## Sc3HfPt4 in Pmmm
DFT (r2SCAN) results
resistivity times mean free path along worst axis: 12.1 ×10⁻¹⁶ Ω m²

## tetragonal YMg₈Ni₄ in I4/mmm
DFT (r2SCAN) results
resistivity times mean free path along worst axis: 19.3 ×10⁻¹⁶ Ω m²

## hexagonal LiTbGe in P-62m
DFT (r2SCAN) results
resistivity times mean free path along worst axis: 618 ×10⁻¹⁶ Ω m²

## orthorhombic NbCrNi₆ in Pmm2
DFT (r2SCAN) results
resistivity times mean free path along worst axis: 34.3 ×10⁻¹⁶ Ω m²

## Sc2FeCuC in P4/mmm
DFT (r2SCAN) results
resistivity times mean free path along worst axis: 25.6 ×10⁻¹⁶ Ω m²

## tetragonal Pd₂CuAl in P4/mmm
DFT (r2SCAN) results
resistivity times mean free path along worst axis: 20.2 ×10⁻¹⁶ Ω m²

## LaMgPt4Al2 in R-3m
DFT (r2SCAN) results
resistivity times mean free path along worst axis: 22.9 ×10⁻¹⁶ Ω m²

## trigonal Y₂RhGa₆ in P-3m1
DFT (r2SCAN) results
resistivity times mean free path along worst axis: 14.6 ×10⁻¹⁶ Ω m²

## In5Ga5Bi in P-6m2
DFT (r2SCAN) results
resistivity times mean free path along worst axis: 19.4 ×10⁻¹⁶ Ω m²

## Hf3Ti in Imm2
DFT (r2SCAN) results
resistivity times mean free path along worst axis: 14.5 ×10⁻¹⁶ Ω m²

## orthorhombic Ti₂AuB₂ in Cmmm
DFT (r2SCAN) results
resistivity times mean free path along worst axis: 16.7 ×10⁻¹⁶ Ω m²

## orthorhombic Y₆Zn₅Sn in Cmmm
DFT (r2SCAN) results
resistivity times mean free path along worst axis: 30.2 ×10⁻¹⁶ Ω m²

## orthorhombic Y₃Ir₃Si₂ in Pnma
DFT (r2SCAN) results
resistivity times mean free path along worst axis: 58.6 ×10⁻¹⁶ Ω m²

## La3Ir2 in R-3
DFT (r2SCAN) results
resistivity times mean free path along worst axis: 30.0 ×10⁻¹⁶ Ω m²

## monoclinic Y₄BCl₅ in C2/m
r2SCAN+rVV10 results
resistivity times mean free path along worst axis: 188 ×10⁻¹⁶ Ω m²

## tetragonal TmTiGe in P4/nmm
DFT (r2SCAN) results
resistivity times mean free path along worst axis: 69.5 ×10⁻¹⁶ Ω m²
spin polarisation of current: -10 %

## monoclinic CuZn₁₃ in C2/m
DFT (r2SCAN) results
resistivity times mean free path along worst axis: 14.3 ×10⁻¹⁶ Ω m²

## CaNiCuGa in R3m
DFT (r2SCAN) results
resistivity times mean free path along worst axis: 27.8 ×10⁻¹⁶ Ω m²

## In4Ge in C2/m
DFT (r2SCAN) results
resistivity times mean free path along worst axis: 11.0 ×10⁻¹⁶ Ω m²

## tetragonal Mg₂RhIn₂ in I4₁/amd
DFT (r2SCAN) results
resistivity times mean free path along worst axis: 18.5 ×10⁻¹⁶ Ω m²

## EuSn in Cmcm
DFT (r2SCAN) results
resistivity times mean free path along worst axis: 42.7 ×10⁻¹⁶ Ω m²
spin polarisation of current: 25 %

## rhombohedral Ni₃Sn₂As₂ in R-3m
DFT (r2SCAN) results
resistivity times mean free path along worst axis: 13.6 ×10⁻¹⁶ Ω m²

## Ba2PtAg in Amm2
DFT (r2SCAN) results
resistivity times mean free path along worst axis: 24.7 ×10⁻¹⁶ Ω m²

## tetragonal NiGe (nickel monogermanide) in P4/nmm
DFT (r2SCAN) results
resistivity times mean free path along worst axis: 14.5 ×10⁻¹⁶ Ω m²

## tetragonal CaIr₂Al₂ in P4/mbm
DFT (r2SCAN) results
resistivity times mean free path along worst axis: 17.5 ×10⁻¹⁶ Ω m²

## hexagonal YZnSi in P6₃/mmc
DFT (r2SCAN) results
resistivity times mean free path along worst axis: 18.0 ×10⁻¹⁶ Ω m²

## tetragonal ordered YPt₂Ge₀.₅Si₁.₅ in P-4m2
DFT (r2SCAN) results
resistivity times mean free path along worst axis: 22.9 ×10⁻¹⁶ Ω m²

## Pt4AuP in C2/c
DFT (r2SCAN) results
resistivity times mean free path along worst axis: 25.2 ×10⁻¹⁶ Ω m²

## orthorhombic Mg₅PdAg₆ in Immm
DFT (r2SCAN) results
resistivity times mean free path along worst axis: 13.3 ×10⁻¹⁶ Ω m²

## monoclinic MnCo₃As₄ in P2/m
DFT (r2SCAN) results
resistivity times mean free path along worst axis: 17.5 ×10⁻¹⁶ Ω m²
spin polarisation of current: 51 %

## monoclinic Rh₂Pt₄Sb in C2/m
DFT (r2SCAN) results
resistivity times mean free path along worst axis: 21.4 ×10⁻¹⁶ Ω m²

## monoclinic Ba₄CeRh₃O₁₂ in C2/m
DFT (r2SCAN) results
resistivity times mean free path along worst axis: 112 ×10⁻¹⁶ Ω m²
spin polarisation of current: -90 %